DFT results

At the r²SCAN molecular dynamics level, the recoil ejection of WCl from the surface of Cl/W(110) at a coverage of 4.7 atoms/nm² (kick along the outward normal to the group WCl as a whole with ligands that it shared with its neighbours, which has 10 W-W, 1 W-Cl and 2 Cl-W bonds to the surface and whose W lies 1.83 Å below the highest atom, 0.85 nm² cell at 0 K) (remark: not checked against measurements) shows an outward kinetic energy left to the WCl once it has escaped (estimated after a recoil of 13.84 eV) of 0.68 eV and an outward kinetic energy left to the WCl once it has escaped (estimated after a recoil of 14.78 eV) of 1.71 eV.